crystal & symmetry & system & measured & theory & result \\
\hline
tetragonal BaPtZn$_{2}$Sn & I4mm & - & - & PET-OMat-S (machine-learned potential) & lowest optical phonon frequency at Γ (imaginary shown as negative) 43.14 cm^-1 \\
SrMoO4 & R-3m & on the lattice of SrUO4 & - & GGA-PBEsol & lowest optical phonon frequency at Γ (imaginary shown as negative) -376.4 cm^-1 \\
B3N2P & I-4m2 & +4.5% uniaxial strain along [100] & - & GGA-PBEsol & lowest optical phonon frequency at Γ (imaginary shown as negative) 338.4 cm^-1; Tr(κ$_{L}$)/3 at 300 K 121.4 W/m·K; lattice thermal conductivity perpendicular to the c axis at 300 K 140.1 W/m·K; average lattice thermal conductivity of the isotopically pure crystal at 300 K 130.8 W/m·K \\
2H-silver aluminate & - & - & - & r²SCAN & lowest optical phonon frequency at Γ (imaginary shown as negative) 47.63 cm^-1; Tr(κ$_{L}$)/3 at 300 K 43.40 W/m·K; lattice thermal conductivity perpendicular to the c axis at 300 K 46.63 W/m·K; κ$_{L}$,c(300 K) 36.95 W/m·K; average lattice thermal conductivity of the isotopically pure crystal at 300 K 43.98 W/m·K \\
monoclinic ZnN$_{2}$F$_{2}$ & C2/m & - & - & r²SCAN+D3(BJ) & lowest optical phonon frequency at Γ (imaginary shown as negative) 56.75 cm^-1; mean electronic dielectric constant ε$_{∞}$ 2.080; direction-averaged n(0) 1.442 \\
AlB2-type MgB2 & P6/mmm & - & - & PET-OMAD-S (machine-learned potential) & lowest optical phonon frequency at Γ (imaginary shown as negative) 326.4 cm^-1 \\
orthorhombic LiC$_{2}$N$_{3}$ & Cmcm & - & - & MACE-MPA-0+D3(BJ) (machine-learned potential) & lowest optical phonon frequency at Γ (imaginary shown as negative) 46.29 cm^-1 \\
tetragonal zirconium silicate & P4/nbm & - & ZrSiO4 (zircon, I41/amd): thermal conductivity 6.1 W/(m K) (ceramic), thermal conductivity 0.0401 W/(cm K) (single crystal, in the basal plane, 318.7 K, natural crystal with some impurity), thermal conductivity 4.05 W/(m K) (single crystal, along c, 311 K, natural mineral, high vacuum apparatus) & GGA-PBEsol & lowest optical phonon frequency at Γ (imaginary shown as negative) 167.9 cm^-1; Tr(κ$_{L}$)/3 at 300 K 14.28 W/m·K; lattice thermal conductivity perpendicular to the c axis at 300 K 12.78 W/m·K; κ$_{L}$,c(300 K) 17.30 W/m·K; average lattice thermal conductivity of the isotopically pure crystal at 300 K 14.58 W/m·K \\
cubic TiRuAl$_{2}$ & Fm-3m & - & - & GGA-PBEsol & lowest optical phonon frequency at Γ (imaginary shown as negative) 145.1 cm^-1 \\
orthorhombic Hf$_{4}$PtZn & Cmmm & - & - & r²SCAN & lowest optical phonon frequency at Γ (imaginary shown as negative) 53.14 cm^-1 \\
tetragonal GaAl$_{6}$Sb$_{7}$ & I-4m2 & - & - & r²SCAN & lowest optical phonon frequency at Γ (imaginary shown as negative) 40.98 cm^-1; Tr(κ$_{L}$)/3 at 300 K 39.10 W/m·K; lattice thermal conductivity perpendicular to the c axis at 300 K 44.72 W/m·K; average lattice thermal conductivity of the isotopically pure crystal at 300 K 40.21 W/m·K \\
MgSnO3 & R3c & - & MgSnO3 (phase not stated): thermal conductivity 0.0761 W/(cm K) (317.3 K, bulk density 5.18 g/cm3, water absorption 0.26%), thermal conductivity 0.0808 W/(cm K) (321.7 K, bulk density 5.18 g/cm3, water absorption 0.26%) & r²SCAN & lowest optical phonon frequency at Γ (imaginary shown as negative) 194.8 cm^-1; Tr(κ$_{L}$)/3 at 300 K 17.73 W/m·K; lattice thermal conductivity perpendicular to the c axis at 300 K 16.45 W/m·K; κ$_{L}$,c(300 K) 20.30 W/m·K; average lattice thermal conductivity of the isotopically pure crystal at 300 K 18.20 W/m·K \\
In4GaP2Sb3 & R3m & +2.4% biaxial strain in the (0001) plane, other dimensions held & - & GGA-PBEsol & lowest optical phonon frequency at Γ (imaginary shown as negative) 27.79 cm^-1 \\
Pd3Hg & I4/mmm & on the lattice of Pd3In & - & GGA-PBEsol & lowest optical phonon frequency at Γ (imaginary shown as negative) 125.5 cm^-1 \\
tetragonal GeSi$_{4}$C$_{5}$ & I-4m2 & - & - & r²SCAN & lowest optical phonon frequency at Γ (imaginary shown as negative) 190.7 cm^-1; Tr(κ$_{L}$)/3 at 300 K 205.3 W/m·K; lattice thermal conductivity perpendicular to the c axis at 300 K 248.0 W/m·K; average lattice thermal conductivity of the isotopically pure crystal at 300 K 259.5 W/m·K \\
monoclinic Si$_{3}$GeC$_{6}$ & Cm & +1.5% biaxial strain in the (100) plane & - & HSE & lowest optical phonon frequency at Γ (imaginary shown as negative) 172.9 cm^-1 \\